First-principles data

Within DFT-r2SCAN, BiGaO3 (space group C2/m) (remark: doubtful: it includes the strain energy of another functional's geometry) is found to have a formation enthalpy of -1.54 eV/atom.

Within DFT-r2SCAN, Ti₂SrSnO₆ (space group P4mm, No. 99) is found to have a formation enthalpy of -2.94 eV/atom.